According to r²SCAN, interstitial Ca in HfO2 (Pca21) (in the lowest form on its migration path) (remark: depends on the cell's size; a rival form or path lies close; not checked against measurements) has a lowest principal value of the elastic dipole (positive if it expands the crystal) (charge +2, Fermi level at the valence band top) of 24.9 eV, a middle principal value of the elastic dipole (positive if it expands the crystal) (charge +2, Fermi level at the valence band top) of 26.2 eV and a highest principal value of the elastic dipole (positive if it expands the crystal) (charge +2, Fermi level at the valence band top) of 32.5 eV.
At the r²SCAN+rVV10 level, a reorganized amorphous Si3N4 surface with NH2 and NH terminations after HCl adsorption to a coverage of 5.2 nm⁻² (surface area of 1.16 nm² per cell) (remark: a rebuilt layer, which a real surface needn't reach; from a provisional projection; one patch of a glass that a learned potential made) shows a mean ICOHP of the intact back bonds to Si before the modification (lifted surface N bonded to 1 H of the added atoms) of -7.52 eV and a mean ICOHP of the intact back bonds to Si after the modification (lifted surface N bonded to 1 H of the added atoms) of -8.64 eV.
At the r²SCAN molecular dynamics level, the recoil ejection of SiF from the surface of (100) silicon substrate, originally bare with buckled dimers in a p(2×2) pattern, that has taken up 3.4 × 10¹⁴ HF/cm² (COM kick to SiF along the outward normal, 3 Si-Si bonds to slab, group's Si at depth 1.51 Å from topmost atom, A_cell = 1.18 nm², T = 0 K) (remark: this method missed its lab check on differences between elements' cohesive energies; the threshold for a recoil of one of its atoms alone could be quite different) shows a threshold recoil energy of 8.44 eV and a ratio of the threshold recoil energy to the frozen-atom removal energy of 1.32.
At the r²SCAN with HSE06 band edges level, Ta_Al in wurtzite aluminum nitride (at the chemical-potential limit giving the lowest formation energy, Δμ(Ta) = -0.38 eV, Δμ(Al) = -0.94 eV (elemental references)) (remark: an unsure finite-size correction; not checked against measurements) shows a formation energy with Fermi level at valence band top (charge -3) of 21.36 eV.